Calculated properties

isolated Ni_ad on Pt(111) (biaxial tension, ε = 1.5%)
functional: GGA-PBEsol
distance to the nearest Pt atom (at its lowest site): 2.38 Å
height above the clean surface's outermost atom (at its lowest site): 1.63 Å
Bader charge (at its lowest site): 0.34 e
magnitude of its Hirshfeld spin moment (at its lowest site): 0.53 μB
energy in the hcp hollow less that in the fcc hollow: 0.092 eV